When Ga₂BiAsO₈ (space group Cmmm, no. 65) is calculated with revPBE0, the calculated band gap is 2.15 eV.
When Ga₃Al₃P₂Sb₄ (space group P3m1, no. 156) is calculated with TASK (remark: doubtful: so small a gap may close between the k-points), the calculated band gap is 0.06 eV.
When AuAg₂Zn (space group P4/mmm, no. 123) (on the lattice of AuCu2Zn) is calculated with DFT (PBEsol), the calculated band gap is 0.00 eV.
We ran HSE06+D3(BJ) on HgTe (space group Pnma) and found that its calculated band gap is 0.66 eV. Experimentally, HgTe (F-43m) has a band gap of 0.0 eV (300 K).
When IrPtSn4 (space group P4/mmm) (+1.6% biaxial strain in the (001) plane) is calculated with DFT (PBEsol), the calculated band gap is 0.00 eV.
When GaAlNSb (space group P3m1, no. 156) is calculated with hybrid DFT (HSE06), the calculated band gap is 0.00 eV.
We ran HSE12s+SOC on AgAl₂B₆ (space group P6/mmm, no. 191) and found that its calculated band gap is 0.00 eV.
When brownmillerite Sr2In2O5 (space group Ima2) (+1.2% biaxial strain in the (100) plane) is calculated with hybrid DFT (HSE06), the calculated band gap is 2.34 eV.
We ran HISS on Ca₂Co₃Au (space group R3̄m, no. 166) (-1% biaxial strain in the (10-10) plane) and found that its calculated band gap is 0.00 eV.
When Ga₃In₂P₄Sb (space group Imm2, no. 44) (on the lattice of Ga3In2As4Sb) is calculated with HSE12s, the calculated band gap is 0.34 eV.
We ran hybrid DFT (HSE06) on AuCd₄ (space group I4/mmm, no. 139) and found that its calculated band gap is 0.00 eV.
We ran DFT (PBEsol) on TaPd2 (space group Immm) (+3.6% biaxial strain in the (001) plane) and found that its calculated band gap is 0.00 eV.